orthorhombic HfMoGe (No. 62), -1% biaxial strain in the (010) plane by r²SCAN => volume per atom 17 A^3/atom
trigonal Hf2SnPtSe8 (No. 156) by HISS => computed direct gap E_g,dir 1.974 eV
trigonal V2Os (No. 164) by PBEsol => density of states within about 0.2 eV of the Fermi energy 0.575 states/eV per atom, Voigt–Reuss–Hill shear modulus 133.8 GPa, VRH Young's modulus 347.1 GPa, elastic stiffness constant C11 454.4 GPa, elastic stiffness constant C12 193.9 GPa, elastic stiffness constant C13 203.8 GPa
Ba2CaRuO6 (I4/m) by SevenNet-l3i5 (machine-learned potential) (remark: not the ground state) => Voigt–Reuss–Hill shear modulus 38.03 GPa, VRH Young's modulus 102.3 GPa, elastic stiffness constant C11 173.2 GPa, elastic stiffness constant C12 80.57 GPa, elastic stiffness constant C13 74.45 GPa, elastic stiffness constant C33 184.2 GPa
trigonal LaHfNbO6 (No. 163) by PBEsol => θ_D from elastic constants 398.1 K
monoclinic Cs4TeSeS4 (No. 8) by HSE06 => lattice parameter a 11.30 angstrom, lattice parameter b 7.936 angstrom, unit cell dimension c 8.346 angstrom, ρ_calc 3.844 g/cm³, mean nearest-neighbor separation 2.806 angstrom, lattice parameter β (conventional cell) 91.11 °
trigonal Zr4Si2CN (No. 164) by HSE06 (remark: doubtful: it includes the strain energy of another functional's geometry) => formation energy -1.1 eV/atom
trigonal Th2N2Se (No. 164), -1% uniaxial strain along [1-100] by AK13 => computed direct gap E_g,dir 2.530 eV